Mg8TiHg7 (Pmm2) by r2SCAN => density 8.42 g/cm³, energy above competing phases 47 meV/atom, cohesive energy 1.52 eV/atom, states at Fermi level 0.36 per eV per atom
tetragonal AgAlI4 (P-42c), Te substituting for I by r2SCAN+rVV10, against HSE06's band edges => defect's donor level, below the conduction-band bottom 3.44 eV, defect's acceptor level, above the valence-band top 1.79 eV, defect's deepest level, from the nearer band edge 1.79 eV, peak energy of the acceptor's emission 1.67 eV, defect's classical barrier to capture 1.53 eV
trigonal Ce3C2N (P-3m1) by r2SCAN => volume 17.1 Å³/atom
FeVO3 (R-3) by r2SCAN+U => density 5.07 g/cm³
Hf2CBi2 (R-3m) by r2SCAN+rVV10 => magnetic moment 0.00 μB/atom
trigonal FeNi8Cu6 (P-3m1) by r2SCAN (remark: the magnetic order is undecided) => largest atomic moment 2.90 μB, magnetisation 0.00 T, size of the spin polarisation at Fermi level 0.00 %, lead of parallel spins over the best other order 0.0 meV per magnetic atom
Ge12O3N14 (Cm) by r2SCAN+rVV10 => density 4.75 g/cm³, energy above competing phases 41 meV/atom, cohesive energy 4.74 eV/atom
monoclinic Sr12GeAs3N4 (Pm) by r2SCAN => calculated band gap 0.00 eV
orthorhombic ScTaGe4 (Amm2) by r2SCAN => bulk modulus 112 GPa
PbZn8Be8Ge15N32 (P-4) by B3LYP => calculated band gap with spin-orbit coupling 3.52 eV, density 5.70 g/cm³, energy above competing phases 90 meV/atom
Sc6Hf4C8Sb (P2/m) by r2SCAN => shear modulus 70 GPa, Young's modulus 177 GPa
triclinic LaTiSbO6 (P-1) by HSEsol => calculated least direct gap 4.64 eV, density 5.63 g/cm³
tetragonal Mn4GeBi (P4/nmm) by r2SCAN => magnetic moment 0.05 μB/atom
tetragonal Be4N2HF (I-42m) by r2SCAN+rVV10 => formation energy -1.28 eV/atom
Nd3Y2Ge3 (P63/mcm), (11-22) surface by r2SCAN => work function 3.24 eV
orthorhombic Sc2ZrN (010) (Immm) by r2SCAN => surface energy 1.40 J/m2